Within r²SCAN, the neutral point defect V_B in YNi2B2C (I4/mmm) (relative to the pure elements, supercell of 30 atoms) (remark: doubtful: it includes the strain energy of another functional's geometry) is found to have an E_f of 2.18 eV.

Within GGA-PBE, the neutral point defect O_i in In3Al2P5 (indium aluminum phosphide) (Cm) (relative to the pure elements, supercell of 30 atoms) is found to have an E_f of -2.35 eV.

The neutral point defect In_As (site 2 of 2) in In4AlP3As2 (Cm) (relative to the pure elements, supercell of 30 atoms) was studied in GGA-PBE (remark: doubtful: it includes the strain energy of another functional's geometry), where its E_f equals 2.32 eV.

Within GGA-PBE, the neutral point defect V_Cd in Cd2SnO4 (cadmium tin oxide) (Pbam) (relative to the pure elements, supercell of 28 atoms) (remark: doubtful: it includes the strain energy of another functional's geometry) is found to have an E_f of 4.72 eV.

The neutral point defect O_i in BAs (I-4m2) ((001) biaxial strain ε = -0.8%, 32-atom cell, B-rich limit) was studied in GGA-PBE, where its E_f equals 0.07 eV.

Within PET-OMat-S (machine-learned potential), the neutral point defect Zn_i in KZnP (potassium zinc phosphide) (P63/mmc) (-1% biaxial (0001) strain, 24-atom supercell, elemental reference states) is found to have an E_f of 2.26 eV.

A neutral Al vacancy (site 3 of 3) in Ga4Al3Sb7 (Cm) (42-atom cell, from the pure elements) was studied in PET-OMat-S (machine-learned potential), where its E_f equals 2.20 eV.

The neutral point defect H_i in ZnO (zinc oxide) (F-43m) (supercell of 32 atoms, under oxygen-rich conditions) was studied in MACE-MPA-0 (machine-learned potential), where its E_f equals 0.80 eV.

Within PET-OMAD-S (machine-learned potential), the neutral point defect Li_Ge in Li2Ag4SnGe (lithium silver tin germanide) (R-3m) (relative to the pure elements, supercell of 32 atoms) is found to have an E_f of -0.12 eV.

A neutral O vacancy (next to 2 Hf) in Hf3ZrO8 (P-42m) (24-atom cell, from the pure elements) was studied in SevenNet-l3i5 (machine-learned potential), where its E_f equals 6.37 eV.

Within SevenNet-l3i5+D3(BJ) (machine-learned potential), a neutral O interstitial in BiSb3Se6 (Cm) (30-atom cell, from the pure elements) is found to have an E_f of -0.65 eV.

Within MACE-MPA-0 (machine-learned potential), the neutral point defect V_Sn in HfSnO4 (hafnium tin oxide) (Cmmm) (biaxial ε∥ = +1.6% on (100) ≡ {110}_tet, 24 atoms/cell, μi from the pure elements) is found to have an E_f of 11.02 eV.

A neutral Mo vacancy in WMoS2Se2 (P-6m2) (24-atom cell, from the pure elements) was studied in PBE+D3(BJ), where its E_f equals 6.81 eV.

The neutral point defect Ta_W in TaWS2Se2 (P-6m2) (relative to the pure elements, supercell of 24 atoms) was studied in LDA (remark: doubtful: it includes the strain energy of another functional's geometry), where its E_f equals -1.06 eV.

Within GGA-PBEsol, a neutral Zr vacancy in TaZrCu (I4mm) (27-atom cell, from the pure elements) is found to have an E_f of 2.15 eV.

Within PW91, a neutral Ge vacancy in GeSi2C2Sn (P3m1) (24-atom cell, from the pure elements) (remark: doubtful: it includes the strain energy of another functional's geometry) is found to have an E_f of 0.21 eV.